{"formula": "marcasite-type osmium diphosphide", "sg": "Pnnm", "case": "structure from r2SCAN relaxation", "xc": "evGW0", "theoretical minimum direct band gap [eV]": 1.53}
{"formula": "monoclinic Ba(N3)2 (barium azide)", "sg": "P2_1/m", "case": "structure from r2SCAN with the rVV10 vdW correction", "xc": "r²SCAN", "remark": "of the electrons alone, at long wavelengths", "refraction index": 1.73, "refractive index anisotropy (Δn)": 0.315}